DFT results

a-InGaZnO4 (low density, 5.24 g/cc), O atom (bonded to 1 In and 2 Zn; to 1 In, 1 Ga and 1 Zn without the defect; 2.51 Å from the defect) at an O vacancy (charge +2; the missing O was bonded to 1 In and 3 Zn; nearest metals In at 2.2 Å, Zn at 2.3 Å, Zn at 2.4 Å, Zn at 2.5 Å and Ga at 3.6 Å); HSE06 on r2SCAN geometries (remark: such values missed their lab check; a learned potential made the glass; includes a lasting rearrangement of the glass); ¹⁷O quadrupolar coupling constant C_Q 6.72 MHz